Calculated properties

Compound & Case & Method & Remark & Result \\
\hline
amorphous 4:1:1 indium-gallium-zinc oxide & O atom (bonded to 1 In and 2 Ga at 1.88 to 2.13 Å), defect-free quenched configuration #2 & DFT (r2SCAN) & such values missed their lab check; a learned potential made the glass & ¹⁷O C_Q 5.87 MHz; quadrupolar asymmetry 0.23 \\
an isolated pair of neutral V and W atoms & lowest electronic state found, the interaction energy over the bare nuclei's repulsion & scalar-relativistic r2SCAN & not checked against measurements & Coulomb screening function at an internuclear distance of 0.7 Å 0.0186; Coulomb screening function at an internuclear distance of 0.8 Å 0.0119; Coulomb screening function at an internuclear distance of 0.9 Å 0.00768 \\